amorphous Ti37Al27C36 with one added Si atom (atom relaxed after insertion at the largest voids, unweighted mean over sites) was studied in DFT-r2SCAN (remark: a learned potential made the glass), where its Si magnetic moment at the saddle point of the easiest hop equals 0.0 μB and its nearest-neighbour distance of Si at the saddle point of the lowest-barrier hop equals 2.31 Å. Within DFT-r2SCAN, Si migration by the vacancy mechanism in Zr [P63/mmc] (on Zr's site, paired with a vacancy of Zr) is found to have a m_Si at the TS of 0.0 μB, a relaxation volume at the saddle point of -18.2 Å³ and a minimum Si-Zr distance at the transition state of 2.75 Å. Within DFT-r2SCAN, Si interstitial migration in AlTi2N [P63/mmc, #194] is found to have a m_Si at the TS of 0.0 μB, a relaxation volume at the saddle point of 8.7 Å³, a minimum Si-Al distance at the transition state of 2.29 Å and a minimum Si-Ti distance at the transition state of 2.54 Å.